{"compound": "ZrSe2", "space_group": "Fd-3m", "method": "DFT (PBEsol)", "VRH shear modulus G [GPa]": 23.28, "modulus of elasticity (Hill average) [GPa]": 57.74, "C11 [GPa]": 59.53, "C12 [GPa]": 25.75, "C44 [GPa]": 28.86, "VRH Poisson's ratio": 0.240}
{"compound": "LaTi2Zn9", "space_group": "R-3m", "method": "PET-OMat-S (machine-learned potential)", "VRH shear modulus G [GPa]": 54.59, "modulus of elasticity (Hill average) [GPa]": 134.0, "C11 [GPa]": 151.7, "C12 [GPa]": 47.18, "C13 [GPa]": 47.98, "C33 [GPa]": 146.1}
{"compound": "BaLaBi", "space_group": "No. 139", "method": "MACE-MPA-0 (machine-learned potential)", "VRH shear modulus G [GPa]": 15.11, "modulus of elasticity (Hill average) [GPa]": 38.06, "C11 [GPa]": 41.36, "C12 [GPa]": 16.93, "C13 [GPa]": 17.22, "C33 [GPa]": 53.54}
{"compound": "Zn2MgCdS3Se", "space_group": "No. 6", "method": "r2SCAN meta-GGA", "VRH shear modulus G [GPa]": 24.65, "modulus of elasticity (Hill average) [GPa]": 65.75, "max. Γ phonon freq. (computed cell) [cm^-1]": 361.7, "excess enthalpy over a mechanical mixture of Pmm2 Zn2Cd2S3Se and Pmm2 Zn2Mg2S3Se [meV per atom]": -0.101, "VRH Poisson's ratio": 0.333, "speed of sound (longitudinal, polycrystalline) [km/s]": 4.904}
{"compound": "Cs2PdTe2", "space_group": "No. 71", "method": "PET-OMAD-S (machine-learned potential)", "VRH shear modulus G [GPa]": 7.42, "modulus of elasticity (Hill average) [GPa]": 19.93, "VRH Poisson's ratio": 0.343, "speed of sound (longitudinal, polycrystalline) [km/s]": 2.353, "polycrystalline transverse sound velocity [km/s]": 1.150, "θD from elastic constants [K]": 115.2}
{"compound": "Ag2ZnCl4", "space_group": "I-4", "method": "DFT (PBEsol)", "VRH shear modulus G [GPa]": 4.19, "modulus of elasticity (Hill average) [GPa]": 11.31, "C11 [GPa]": 20.07, "C12 [GPa]": 16.21}
{"compound": "SrAs2S6", "space_group": "P-31m", "method": "PET-OMAD-S (machine-learned potential)", "VRH shear modulus G [GPa]": 16.85, "modulus of elasticity (Hill average) [GPa]": 45.37, "C11 [GPa]": 90.15, "C12 [GPa]": 53.00, "C13 [GPa]": 29.69, "C33 [GPa]": 58.26}
{"compound": "In6P5As", "space_group": "No. 5", "method": "SevenNet-l3i5 (machine-learned potential)", "VRH shear modulus G [GPa]": 33.10, "modulus of elasticity (Hill average) [GPa]": 83.79, "VRH Poisson's ratio": 0.266, "empirically estimated Vickers hardness [GPa]": 4.998, "speed of sound (longitudinal, polycrystalline) [km/s]": 4.689, "polycrystalline transverse sound velocity [km/s]": 2.649}
{"compound": "Ca2NiO4", "space_group": "No. 227", "method": "MACE-MPA-0 (machine-learned potential)", "VRH shear modulus G [GPa]": 33.57, "modulus of elasticity (Hill average) [GPa]": 90.83, "C11 [GPa]": 159.4, "C12 [GPa]": 74.71, "C44 [GPa]": 28.73, "VRH Poisson's ratio": 0.353}
{"compound": "Rh3In3Ga", "space_group": "No. 166", "method": "MACE-MPA-0 (machine-learned potential)", "VRH shear modulus G [GPa]": 42.82, "modulus of elasticity (Hill average) [GPa]": 114.4, "C11 [GPa]": 188.2, "C12 [GPa]": 89.88, "C13 [GPa]": 74.31, "C33 [GPa]": 192.4}
{"compound": "K2TlBr3", "space_group": "No. 71", "method": "DFT (PBEsol)", "VRH shear modulus G [GPa]": 7.77, "modulus of elasticity (Hill average) [GPa]": 20.26, "VRH Poisson's ratio": 0.304, "speed of sound (longitudinal, polycrystalline) [km/s]": 2.594, "polycrystalline transverse sound velocity [km/s]": 1.376}
{"compound": "Pt5Cu4", "space_group": "No. 139", "method": "MEAM (force field)", "VRH shear modulus G [GPa]": 47.57, "modulus of elasticity (Hill average) [GPa]": 132.3, "C11 [GPa]": 292.5, "C12 [GPa]": 157.6, "C13 [GPa]": 177.0, "C33 [GPa]": 216.3}